First-principles data

BeZnSi$_{2}$As$_{4}$ (I$\bar{4}$, #82)
functional: r2SCAN
density ρ: 4.42 g cm⁻³
formation energy with respect to competing phases: 9 meV atom⁻¹
atomisation energy per atom: 3.53 eV per atom

Ho2Rh12As7 (P-3)
functional: r2SCAN
density ρ: 10.55 g cm⁻³
formation energy with respect to competing phases: 9 meV atom⁻¹
N(E$_{F}$): 0.66 per eV per atom

La$_{4}$Ni$_{2}$InB$_{6}$ (R$\bar{3}$m, #166)
functional: PBEsol
density ρ: 7.09 g cm⁻³
formation energy with respect to competing phases: -8 meV atom⁻¹
N(E$_{F}$): 0.36 per eV per atom

TaWS$_{4}$ (P$\bar{6}$m2, #187)
functional: optB86b-vdW
density ρ: 7.36 g cm⁻³
formation energy with respect to competing phases: 16 meV atom⁻¹
N(E$_{F}$): 0.40 per eV per atom

MgPt$_{5}$P (P4/mmm, #123)
functional: r2SCAN
density ρ: 16.11 g cm⁻³
formation energy with respect to competing phases: -76 meV atom⁻¹
atomisation energy per atom: 5.41 eV per atom
N(E$_{F}$): 0.38 per eV per atom

BaRh$_{2}$Ga$_{3}$ (Cmcm, #63)
functional: r2SCAN
density ρ: 7.85 g cm⁻³
formation energy with respect to competing phases: -23 meV atom⁻¹
atomisation energy per atom: 4.28 eV per atom
N(E$_{F}$): 0.40 per eV per atom

Sc$_{3}$Sb$_{2}$Se (P$\bar{3}$m1, #164)
functional: r2SCAN
density ρ: 5.34 g cm⁻³
formation energy with respect to competing phases: 25 meV atom⁻¹
atomisation energy per atom: 4.63 eV per atom
N(E$_{F}$): 0.33 per eV per atom

Ca$_{5}$VO$_{6}$ (C2/m, #12)
functional: r²SCAN+U
density ρ: 3.68 g cm⁻³
formation energy with respect to competing phases: 28 meV atom⁻¹